Formula, Space group, Method, Crystal density [g/cc], Decomposition energy (negative if stable) [meV per atom], Cohesive energy [eV per atom]
RbLiS, P4/nmm, PBE, 2.86, -12, 3.01